First-principles data

With HSE06-D3(BJ)//r2SCAN+rVV10 with a CCSD(T) cluster correction, we obtain for the reaction O-GeH3* + H2O → O-GeH2(OH)* + H2 (co-reactant's ligand exchange; following O-H* + Ge2H6 → O-GeH3* + GeH4; the grafted Ge is bonded to one O of the surface; GeH3 = germyl) on α-cristobalite SiO2(101) at a hydroxyl coverage of 4.9 nm⁻² (one OH per silanol Si) (lateral cell size 1.63 nm²) (remark: not checked against measurements) an E(pre-reaction complex) − E(surface) − E(gas-phase reactant) of -0.68 eV, an overall reaction energy ΔE (isolated reactants → isolated products) of -0.54 eV, a ΔE_rxn from separated reactants to products still adsorbed on the surface of -0.64 eV and a desorption energy of the gas-phase product of 0.10 eV.
With RPBE//r2SCAN+rVV10, we obtain for the reaction N-H* + AlCl3 → N-AlCl2* + HCl (first ligand exchange) on NH2- and H-passivated Si(100)-2×1 with one of each per dimer, lined up on opposite sides of the dimer row (lateral cell size 1.18 nm²) (remark: not checked against measurements) an E(pre-reaction complex) − E(surface) − E(gas-phase reactant) of -1.10 eV, an overall reaction energy ΔE (isolated reactants → isolated products) of -0.19 eV, a reaction energy ΔE at the best site sampled, with reactants and products at infinite separation of -0.25 eV, a ΔE_rxn from separated reactants to products still adsorbed on the surface of -0.23 eV and a desorption energy of the gas-phase product of 0.04 eV.